Calculated properties

Crystal	Space group	System	experiment	Method	Remark	Theoretical bandgap [eV]
Fr2Zn2Te3	C2/m	(010) surface, 11.2 Å film	-	HSE	doubtful: the cell's symmetry or starting geometry may have kept it from a lower structure	2.17
SnGe<sub>5</sub> (100)	Cmc2<sub>1</sub>	12.3 Å thick hydrogen-passivated film	-	vdW-DF-C09	-	0.90
PbMg<sub>2</sub>S<sub>3</sub>	-	(11-20) surface slab, with a thickness of about 8 Å, orientation given in the ordered crystal's own axes	-	HSE03	-	2.10
SrSiAs<sub>2</sub> (110)	I-42d	film 12.6 angstroms in thickness	-	r²SCAN	-	1.24
AlCoLa<sub>2</sub>O<sub>6</sub>	R-3	-	-	HSE	-	4.06
SrHN	I4mm	(100) surface, 9.4 Å film	-	HSE	-	1.13
Ni<sub>2</sub>Fe<sub>3</sub>Mn (001)	C2/m	film 5.2 angstroms in thickness	-	GGA-PBEsol	-	0.00
LiN3	R-3m	(11-20) surface, 6.5 Å film	-	GGA-PBEsol	-	3.98
Ag<sub>4</sub>Au (10-11)	R-3m	film 7.4 angstroms in thickness	-	HSE12s	-	0.00
ZrMgN<sub>2</sub>	I4<sub>1</sub>/amd	-	-	HSE	-	1.61
ordered In<sub>0.5</sub>Al<sub>0.5</sub>N (010)	Pna2<sub>1</sub>	film 10.0 angstroms in thickness	In0.5Al0.5N (alloy, wurtzite, P63mc): optical gap 2.56 eV (film, sputtered on sapphire, degenerate n-type 10^20-10^21 cm-3, Burstein-Moss shifted)	HSE12s	-	2.55
ordered Hg<sub>0.5</sub>Zn<sub>0.5</sub>SnSb<sub>2</sub>	Ama2	-	-	HSE	-	0.00
Al<sub>2</sub>SiS (110)	I-42d	film 15.7 angstroms in thickness	-	HSE	-	1.21
Ag2HgGeS2Se2	P1	-	-	CAM-B3LYP	-	3.42
PdRh<sub>2</sub>Ti<sub>3</sub> (110)	P4/mmm	film 4.1 angstroms in thickness	-	HSE	-	0.00
TaHfVC<sub>3</sub> (100)	I4mm	film 9.4 angstroms in thickness	-	GGA-PBEsol	-	0.00
Ru<sub>2</sub>MoNb<sub>3</sub> (010)	Cmmm	film 13.4 angstroms in thickness	-	HSE	-	0.00
MgCa<sub>5</sub>Se<sub>6</sub>	P-62m	-	-	BLYP	-	2.61
AlY (001)	Cmcm	film 11.0 angstroms in thickness	-	r²SCAN	-	0.00
Mg<sub>4</sub>Ra<sub>4</sub>Sb<sub>3</sub>PH<sub>4</sub>	P3m1	-	-	SCAN0	-	3.16
RhNaK<sub>2</sub>F<sub>6</sub>	Fm-3m	-	-	GGA-PBEsol	-	1.98
Zr<sub>3</sub>C<sub>2</sub>	Immm	-	-	HSE	-	0.00
ZrAuIn	P63/mmc	(11-20) surface, 9.6 Å film	-	GGA-PBEsol	-	0.00
Co3Si	I4/mcm	(101) surface, 4.0 Å film	bulk Co3Si (phase not stated): band gap 0 eV (metallic, no gap)	HSEsol	-	0.00